First-principles data

1. Te₄Bi₃AsCl₄ (space group #8): rev-vdW-DF2 harmonic average of the effective mass of holes over crystal directions 0.734 mₑ
2. lithium strontium bismuth antimonide (Li₄Sr₄Bi₃Sb) (space group #107): r2SCAN+rVV10 harmonic average of the effective mass of holes over crystal directions 0.229 mₑ
3. silver gold mercury oxide (AgAuHgO₄) (space group #2): PBEsol harmonic average of the effective mass of holes over crystal directions 2.144 mₑ, energy of mixing ΔE_mix (reference states: Ag₂HgO₄ and Au₂HgO₄, both in space group I41/a) -4.765 meV per atom
4. BaTaSbO6 (space group P312): r2SCAN harmonic average of the effective mass of holes over crystal directions 2.124 mₑ, Voigt–Reuss–Hill shear modulus 40.54 GPa, E_VRH 106.5 GPa, energy of mixing ΔE_mix (reference states: BaTa₂O₆ and BaSb₂O₆, both in space group P-31m) 33.23 meV per atom, Poisson's ratio (Voigt–Reuss–Hill average) 0.314, longitudinal wave speed c_L in a polycrystal 4.887 km s⁻¹